Computed values

Task: estimate the harmonic transition-state theory on r²SCAN+rVV10//rev-vdW-DF2 result for the reaction CH3CHCH* → CH3CCH* + H* on Ru(10-15) (remark: the same calculation in rev-vdW-DF2 missed its lab check on barriers).
Answer: log10 of the forward rate coefficient in s⁻¹ at 200 °C 12.2, log10 of the forward rate coefficient in s⁻¹ at 300 °C 12.3, log10 of the forward rate coefficient in s⁻¹ at 400 °C 12.5 and log10 of the reverse rate constant in s⁻¹ at 300 °C, per site at unit coverages 4.6

Q: What does PBE0-D3(BJ)//ωB97X-D3(BJ) give for the gas-phase dissociative ionization e⁻ + SiF2(OH)2 → SiF(OH)2⁺ + F + 2 e⁻ (remark: not checked against measurements)?
A: The reaction threshold energy from thermochemistry at 0 K is 14.31 eV.

Task: estimate the binary-encounter-Bethe (BEB) theory on Hartree-Fock orbitals with an ωB97M-V threshold result for gaseous GeH3I (name: iodogermane) (remark: not checked against measurements).
Answer: total electron-impact ionization cross section at the peak 10.3 Å² and position of the maximum in the electron ionisation cross-section 54 eV

Q: What does transition-state theory on r²SCAN+rVV10 give for the reaction O-H* + Ru(EtCp)2 → O-Ru(EtCp)* + EtCpH (Ru(EtCp)2 = bis(ethylcyclopentadienyl)ruthenium) on amorphous TiO$_{2}$ surface with an OH density of 4.1 nm⁻² (A = 1.46 nm², P = 10 Pa) (remark: this method missed its lab check on sticking probabilities; one patch of a glass that a learned potential made)?
A: The Arrhenius activation energy for reaction from the adsorbed state (250 °C) is 1.64 eV, the log10 of the prefactor of the reaction from the adsorbed state in s⁻¹ at 250 °C is 12.0, the log10 of the forward rate constant from the adsorbed state (s⁻¹) at 250 °C is -3.8, the log10 of the backward rate constant (s⁻¹) at 250 °C is 6.9 and the log10 of the reactive sticking probability at 250 °C is -11.3.